First-principles data

According to DFT-HSE06, the carbon–germanium complex (C(O)–Ge(Al)) in sapphire (aluminium oxide) (charge 0, spin 1/2, about C1 symmetry, nucleus: O with 4 Al at 1.86 to 1.99 Å, 2.74 Å from the atom with the most spin, mean of 2 alike) has a ¹⁷O A_iso of -26.4 MHz, a uniaxial hyperfine constant b of the oxygen-17 nucleus (A∥ = a + 2b) of -6.05 MHz, a ¹⁷O nuclear quadrupole coupling e²Qq/h of 2.33 MHz, an EFG asymmetry (V_xx − V_yy)/V_zz of 0.48, a local spin population from Voronoi analysis of 0.040 electrons and a s-orbital spin population in the atom's PAW sphere of 0.003 electrons.

At the DD-PBE0 on HSE06 geometries level, the tantalum–oxygen complex (Ta(Hf)–O(i)) in HfZrO4 (hafnium zirconate) [Pc] (polar orthorhombic phase, Hf and Zr in alternate (001) planes, charge -2, spin 1/2, about C1 symmetry, nucleus: O with 1 Ta at 2.03 Å, 1 Hf at 2.12 Å and 1 Zr at 2.18 Å, 2.03 Å from the atom with the most spin) shows a ¹⁷O A_iso of 0.46 MHz, a uniaxial hyperfine constant b of the oxygen-17 nucleus (A∥ = a + 2b) of -4.90 MHz, a ¹⁷O nuclear quadrupole coupling e²Qq/h of 2.42 MHz and a local spin population from Voronoi analysis of 0.045 electrons.

According to DFT-HSE06, the lutetium–titanium complex (Lu(Hf)–Ti(Hf)) in monoclinic hafnium dioxide [P2_1/c] (charge 0, spin 1/2, about C1 symmetry, nucleus: O with 3 Hf at 2.04 to 2.15 Å, 2.74 Å from the atom with the most spin) has a ¹⁷O A_iso of -6.21 MHz, a uniaxial hyperfine constant b of the oxygen-17 nucleus (A∥ = a + 2b) of -6.29 MHz, a ¹⁷O nuclear quadrupole coupling e²Qq/h of 0.78 MHz, an EFG asymmetry (V_xx − V_yy)/V_zz of 0.52, a local spin population from Voronoi analysis of 0.035 electrons and a s-orbital spin population in the atom's PAW sphere of 0.001 electrons.

According to PBEsol on HSE06 geometries, the scandium–scandium complex (Sc(Mg)–Sc(Mg)) in MgO (magnesia) (charge +1, spin 1/2, about D2h symmetry, nucleus: O with 6 Mg at 2.09 to 2.10 Å, 4.71 Å from the atom with the most spin, mean of 2 alike) has a ¹⁷O A_iso of -3.60 MHz, a uniaxial hyperfine constant b of the oxygen-17 nucleus (A∥ = a + 2b) of -0.27 MHz, a ¹⁷O nuclear quadrupole coupling e²Qq/h of 0.29 MHz and a local spin population from Voronoi analysis of 0.002 electrons.